{"formula": "Bi2Te3", "sg": "P-3m1, no. 164", "experiment": "Bi2Te3 (phase not stated): band gap 0.15 eV (approximate value)", "xc": "HSE06 hybrid DFT", "calculated band gap [eV]": 1.03}
{"formula": "GdCu8Mg3InSi3Te4Se12", "sg": "Pm", "xc": "HSE06 hybrid DFT", "calculated band gap [eV]": 1.60}
{"formula": "ordered Cd0.25Zn0.75Te", "sg": "I-42m, no. 121", "xc": "HSE06 hybrid DFT", "calculated band gap [eV]": 2.07}
{"formula": "Ba12Ga3AlTe2O24", "sg": "Amm2", "xc": "HSE06 hybrid DFT", "calculated band gap [eV]": 3.92}
{"formula": "Ag2Al6AsP3S4", "sg": "Pmc21, no. 26", "xc": "HSE06 hybrid DFT", "calculated band gap [eV]": 2.88}
{"formula": "AlTiAsO6", "sg": "P312", "xc": "HSE06 hybrid DFT", "calculated band gap [eV]": 3.42}
{"formula": "CdGe3Li6S4Se4Te2", "sg": "C2, no. 5", "xc": "HSE06 hybrid DFT", "calculated band gap [eV]": 2.78}
{"formula": "O6Sc2Sr3", "sg": "I4/mmm, no. 139", "xc": "HSE06 hybrid DFT", "calculated band gap [eV]": 4.05}
{"formula": "NaPb2BiS4", "sg": "P2/m", "xc": "r2SCAN+rVV10", "calculated band gap [eV]": 0.38}
{"formula": "AgAl2As2InS2", "sg": "P-4m2, no. 115", "xc": "r2SCAN+rVV10", "calculated band gap [eV]": 1.22}
{"formula": "AlBe4Co", "sg": "F-43m, no. 216", "xc": "HSE06 hybrid DFT", "calculated band gap [eV]": 0.64}
{"formula": "LaO2TeTm", "sg": "I4mm, no. 107", "xc": "HSE06 hybrid DFT", "remark": "4f levels left out", "calculated band gap [eV]": 2.15}
{"formula": "F3Rh", "sg": "R-3c, no. 167", "xc": "r2SCAN meta-GGA", "calculated band gap [eV]": 1.37}
{"formula": "AlCaGeN3", "sg": "P21, no. 4", "xc": "r2SCAN+rVV10", "calculated band gap [eV]": 3.83}
{"formula": "Al2BaO4", "sg": "P212121, no. 19", "experiment": "Al2BaO4 (P63): band gap 5.8 eV (approximate)", "xc": "HSE06 hybrid DFT", "calculated band gap [eV]": 5.74}
{"formula": "Ac3Al3Lu2O12", "sg": "Ia-3d, no. 230", "xc": "r2SCAN meta-GGA", "calculated band gap [eV]": 3.68}